Relaxed structures from a DFT study of the reaction GaCl(g) → GaCl* (adsorption of a growth species) on clean AlAs(110)

They can include metastable forms, forms that only their symmetry keeps from distorting, and reference structures, such as a clean host or a free molecule. Many lattices were held, and may come from another functional. Learned potentials proposed many of the starting structures, and made any amorphous part.

A slab (30 Al, 30 As, 1 Cl, 1 Ga and 12 H atoms), relaxed in r2SCAN+rVV10 with the first 24 atoms held:
74
Lattice="12.0183 0 0 0 11.331 0 0 0 25" pbc="T T F"
H 0 0.912 6
H 4.006 0.912 6
H 8.012 0.912 6
H 2.003 3.366 6.041
H 6.009 3.366 6.041
H 10.015 3.366 6.041
H 0 6.578 6
H 4.006 6.578 6
H 8.012 6.578 6
H 2.003 9.031 6.041
H 6.009 9.031 6.041
H 10.015 9.031 6.041
Al 0 0 7.29
Al 4.006 0 7.29
Al 8.012 0 7.29
As 2.003 4.249 7.29
As 6.009 4.249 7.29
As 10.015 4.249 7.29
Al 0 5.665 7.29
Al 4.006 5.665 7.29
Al 8.012 5.665 7.29
As 2.003 9.915 7.29
As 6.009 9.915 7.29
As 10.015 9.915 7.29
Al 6.013 2.748 9.246
As 4.004 1.342 9.318
As 8.015 1.338 9.322
As 12.015 1.34 9.322
Al 1.999 2.755 9.264
Al 10.014 2.759 9.266
As -0.001 7.011 9.318
As 4.001 7.022 9.305
As 8.019 7.017 9.313
Al 1.996 8.431 9.27
Al 6.012 8.425 9.262
Al 10.019 8.432 9.271
As 6.009 4.2 11.237
As 1.994 4.159 11.293
As 10.024 4.157 11.301
Al -0.001 5.605 11.305
Al 3.984 5.599 11.272
Al 8.034 5.596 11.286
As 1.994 9.819 11.304
As 6.016 9.81 11.288
As 10.013 9.809 11.31
Al 4.008 11.221 11.277
Al 8.016 11.241 11.301
Al 12.01 11.247 11.302
Al 6.026 2.741 13.202
As 4.008 1.339 13.259
As 8.01 1.314 13.295
As 12.016 1.352 13.306
Al 2.006 2.764 13.35
As 8.005 7.014 13.306
As 3.998 7.051 13.264
As 12.017 7.054 13.312
Al 9.995 2.753 13.356
Al 2.006 8.498 13.415
Al 6.01 8.472 13.379
Al 10 8.485 13.426
Al 3.888 5.213 14.787
Al 8.109 5.16 14.838
Al 12.008 5.185 14.83
Al 12.011 10.848 14.895
Al 4.065 10.968 15.041
Al 7.99 11.068 15.201
As 5.964 4.071 15.343
As 1.977 3.981 15.509
As 10.048 3.957 15.527
As 6.028 9.639 15.484
As 2.027 9.731 15.542
As 10.002 9.71 15.535
Ga 5.297 1.735 16.352
Cl 7.699 1.18 16.931

A slab (30 Al, 30 As, 1 Cl, 1 Ga and 12 H atoms), relaxed in r2SCAN+rVV10 with the first 24 atoms held:
74
Lattice="12.0183 0 0 0 11.331 0 0 0 25" pbc="T T F"
H 0 0.912 6
H 4.006 0.912 6
H 8.012 0.912 6
H 2.003 3.366 6.041
H 6.009 3.366 6.041
H 10.015 3.366 6.041
H 0 6.578 6
H 4.006 6.578 6
H 8.012 6.578 6
H 2.003 9.031 6.041
H 6.009 9.031 6.041
H 10.015 9.031 6.041
Al 0 0 7.29
Al 4.006 0 7.29
Al 8.012 0 7.29
As 2.003 4.249 7.29
As 6.009 4.249 7.29
As 10.015 4.249 7.29
Al 0 5.665 7.29
Al 4.006 5.665 7.29
Al 8.012 5.665 7.29
As 2.003 9.915 7.29
As 6.009 9.915 7.29
As 10.015 9.915 7.29
As 8.018 1.347 9.318
As 12.012 1.346 9.317
As 4.004 1.359 9.307
Al 1.993 2.76 9.267
Al 6.017 2.759 9.267
Al 10.014 2.764 9.269
As 4.006 7.007 9.304
As 8.017 7.008 9.324
As 12.014 7.006 9.324
Al 2.002 8.421 9.262
Al 6.009 8.419 9.253
Al 10.017 8.431 9.272
Al 4.002 5.542 11.247
As 1.989 4.139 11.301
As 6.018 4.138 11.302
As 10.013 4.125 11.321
Al 8.017 5.569 11.293
Al 12.011 5.571 11.297
As 2.001 9.846 11.275
As 10.02 9.839 11.304
As 6.011 9.856 11.254
Al 0.005 11.275 11.308
Al 4.001 11.279 11.284
Al 8.018 11.267 11.302
As 3.996 6.99 13.178
Al 5.976 8.4 13.235
As 7.983 1.331 13.347
As 0.036 1.359 13.343
As 4.005 1.404 13.29
As 0.002 7.024 13.288
As 8.01 7.019 13.287
Al 2.024 8.424 13.299
Al 10.014 8.431 13.35
Al 6.008 2.836 13.43
Al 10.017 2.755 13.418
Al 2.021 2.864 13.445
Al 3.94 10.881 14.802
Al 0.03 5.192 14.874
Al 8.018 5.171 14.861
Al 8.037 10.785 14.878
Al 12.004 10.806 14.861
Al 4.054 5.556 15.157
As 5.923 9.635 15.396
As 10.034 4.022 15.515
As 6 4.081 15.53
As 2.021 9.617 15.476
As 10.02 9.601 15.533
As 2.065 4.128 15.55
Ga 4.424 7.664 16.66
Cl 4.365 8.505 18.653
